Compound  Space group  System  Theory  Remark  Formation energy [eV per atom]  experiment
W2MoSnS8  P-6m2  -  DFT (LDA)  doubtful: it includes the strain energy of another functional's geometry  -0.79  -
HfN  P-6m2  -  MS2  -  -1.46  HfN (B1, Fm-3m): formation enthalpy -88.2 kcal/mol, or -1.91 eV/atom (298 K)
InGaAsBi  Pmm2  -  PET-OMat-S (machine-learned potential)  -  -0.07  -
BaSrPI  R3m  -  DFT-PBEsol  -  -1.51  -
Ru4Rh2CoNiAl8  Cmmm  -  SevenNet-l3i5 (machine-learned potential)  -  -0.81  -
Ba3ZrNb2O9  P4/mmm  -  DFT-r2SCAN  -  -3.32  -
Ga2AlNAs2  Imm2  -  DFT-PBEsol  -  -0.31  -
Cd4Zn2S3Se3  P3m1  -  DFT-PBE  doubtful: it includes the strain energy of another functional's geometry  -0.67  -
SrHgO2  Pnma  -  DFT-PBE  doubtful: it includes the strain energy of another functional's geometry  -1.74  -
Lu2Bi2AsCl  P3m1  -  LDA+SOC  doubtful: it includes the strain energy of another functional's geometry  -0.67  -
RuTiCN  P63mc  -  DFT-PBEsol  -  -0.33  -
ordered Sn0.5Ge0.5O2  Cmmm  -  revPBE  -  -1.29  -
ordered Sn0.2Ge0.1Si0.7  R3m  -  DFT-r2SCAN  -  0.12  -
InGa3Se4  P3m1  -  DFT-r2SCAN  doubtful: it includes the strain energy of another functional's geometry  -0.66  -
La2Sc2FeRh  Pnma  -  DFT-PBE  -  -0.24  -
Ni6GaBi  Pmm2  -  DFT-PBE  -  -0.05  -
SiGe  P63/mmc  -  SevenNet-0 (machine-learned potential)  doubtful: it relaxed to a cell whose proportions differ from the given one's by over 8%  0.28  -
ordered HfTa0.5Nb0.5C2  I4/mmm  -  DFT-PBE  -  -0.84  -
Y2MnFeO6  P4/mmm  -  DFT-PBE  -  -2.32  -
TaMoSe4  -  nanosheet  DFT-PBE  -  -0.73  -
Fe3CoB4  Pm  -  DFT-PBEsol  -  -0.45  -
Al3B3N4P2  Amm2  -  PBE+D3(BJ)  -  -0.30  -
ordered PbZr0.5Ti0.5O3  Amm2  -  DFT-r2SCAN  doubtful: it includes the strain energy of another functional's geometry  -2.66  -
ZrGeO4  I-4m2  -  SCAN  -  -2.71  -
Re2S3Te  P3m1  -  DFT-r2SCAN  doubtful: it includes the strain energy of another functional's geometry  -0.21  -
La2AlLuO6  Pm  -  SevenNet-0 (machine-learned potential)  -  -3.38  -
ordered NbWS2Te1.5Se0.5  -  nanosheet  DFT-r2SCAN  doubtful: it includes the strain energy of another functional's geometry  -0.67  -
SrTi2ZrO6  P4/mmm  -  DFT-PBEsol  doubtful: it includes the strain energy of another functional's geometry  -2.85  -
SnMgO2  Imma  -  rev-vdW-DF2  -  -1.94  -
Nb2AlN3  C2/m  -  PET-MAD-S 1.6 (machine-learned potential)  -  -1.20  -
ordered Sc0.8Al0.1In0.1N  R-3m  -  DFT-PBE  -  -1.57  -
MgPbO3  R3c  -  DFT (LDA)  doubtful: it includes the strain energy of another functional's geometry  -1.92  -